First-principles data

Crystal, Method, Remark, Mean coordination by solid-angle shells, Mean bond length by solid-angle shells [Å]
amorphous Fe71B24W5, r2SCAN meta-GGA, a learned potential made the glass; the density missed its lab check, 12.130, 2.47
"amorphous Co–Fe–Zr–B (48 at.% Co, 31 at.% Fe, 6 at.% Zr and 15 at.% B)", r2SCAN meta-GGA, a learned potential made the glass; the density missed its lab check, 12.185, 2.506
amorphous Co–Zr (84 at.% Co and 16 at.% Zr), r2SCAN meta-GGA, a learned potential made the glass; the density missed its lab check, 12.465, 2.615
amorphous Co76Zr18P6, r2SCAN meta-GGA, a learned potential made the glass; the density missed its lab check, 12.300, 2.629
amorphous Co63B20Hf17, r2SCAN meta-GGA, a learned potential made the glass; the density missed its lab check, 11.880, 2.509
"amorphous Fe–Ti–B (61 at.% Fe, 10 at.% Ti and 29 at.% B)", r2SCAN meta-GGA, a learned potential made the glass; the density missed its lab check, 11.820, 2.446
"amorphous Fe–Ta–B–C (60 at.% Fe, 5 at.% Ta, 29 at.% B and 6 at.% C)", r2SCAN meta-GGA, a learned potential made the glass; the density missed its lab check, 11.470, 2.40